{"compound": "Ca2BiSb2", "space_group": "Immm", "method": "DFT-PBEsol", "density of states within about 0.2 eV of the Fermi level [states/eV per atom]": 0.411}
{"compound": "trigonal PbSi2CGe2", "space_group": "#156", "system": "ε_biax = +3% in the (11-20) plane, all other strains zero", "method": "r2SCAN+rVV10", "density of states within about 0.2 eV of the Fermi level [states/eV per atom]": 0.059, "energy relative to the unstrained cell [meV/atom]": 22.16, "mean in-plane stress, positive in tension [GPa]": 5.469}
{"compound": "trigonal ordered Hf0.5Zr1.5GeN", "space_group": "#156", "method": "optB88-vdW", "density of states within about 0.2 eV of the Fermi level [states/eV per atom]": 0.421}
{"compound": "tetragonal Cu3PdHf2", "space_group": "#99", "method": "AM05", "density of states within about 0.2 eV of the Fermi level [states/eV per atom]": 0.439}
{"compound": "eta-Ti3N2", "space_group": "R-3m", "system": "at 20 GPa", "method": "HSE12", "density of states within about 0.2 eV of the Fermi level [states/eV per atom]": 0.205}
{"compound": "cubic IrRh3", "space_group": "#221", "system": "-1.5% axial strain in the [001] direction", "method": "LDA+SOC", "density of states within about 0.2 eV of the Fermi level [states/eV per atom]": 1.240, "mean Fermi velocity [10⁵ m/s]": 4.881}
{"compound": "tetragonal GaAu6Nb", "space_group": "#123", "method": "BEEF-vdW", "density of states within about 0.2 eV of the Fermi level [states/eV per atom]": 0.784}
{"compound": "MnNi2", "space_group": "C2/m", "method": "BEEF-vdW", "remark": "not the ground state", "density of states within about 0.2 eV of the Fermi level [states/eV per atom]": 0.846, "spin polarisation near the Fermi level [%]": -15.58, "largest spin moment on one atom [μB]": 3.397}
{"compound": "tetragonal CoZn3N", "space_group": "#123", "system": "-2% axial strain in the [001] direction", "method": "DFT-PBEsol", "density of states within about 0.2 eV of the Fermi level [states/eV per atom]": 0.385, "spin polarisation near the Fermi level [%]": 4.93, "largest spin moment on one atom [μB]": 0.449, "energy relative to the unstrained cell [meV/atom]": 4.234, "uniaxial stress, positive in tension [GPa]": -5.515}
{"compound": "tetragonal RuNb5", "space_group": "#123", "method": "r2SCAN+rVV10", "density of states within about 0.2 eV of the Fermi level [states/eV per atom]": 0.764}
{"compound": "orthorhombic molybdenum monoarsenide", "space_group": "#63", "method": "DFT (r2SCAN)", "density of states within about 0.2 eV of the Fermi level [states/eV per atom]": 0.862, "mean Fermi velocity [10⁵ m/s]": 4.200, "Drude plasma energy (mean over directions) [eV]": 5.619, "resistivity times mean free path, ρλ (mean over directions) [10⁻¹⁶ Ω m²]": 7.929}
{"compound": "ZrNbSb", "space_group": "I4/mmm", "system": "-2% biaxial strain in the (100) plane", "method": "DFT (LDA)", "density of states within about 0.2 eV of the Fermi level [states/eV per atom]": 0.557}